InGaZnO4 in a low-density amorphous state at 5.53 g/cm³, In atom (with a share of the trapped electrons; neighbours O at 2.15, 2.22, 2.32 and 2.33 Å; nearest metal In at 2.92 Å; 2.92 Å from the defect) at interstitial H (charge -1; as a hydroxyl; nearest metals In at 2.5 Å, In at 2.7 Å, Zn at 2.7 Å, In at 2.7 Å and In at 2.9 Å) by DFT-r2SCAN (remark: a learned potential made the glass; metals trap two of the electrons, and in HSE06 such forms are almost never as stable as charge +1; includes a lasting rearrangement of the glass) -> change in s-orbital occupation in the atomic sphere relative to the same atom in the defect-free structure 0.12